Calculated properties

compound & case & functional & remark & activation barrier for an adjacent W atom to fill the vacancy [eV] \\
\hline
V_W in a-W$_{64}$B$_{20}$N$_{16}$ & unweighted average over sites & PBEsol on r²SCAN geometries & not checked against measurements; a learned potential made the glass; sites were chosen for an easy hop of the host's atom & 0.74 \\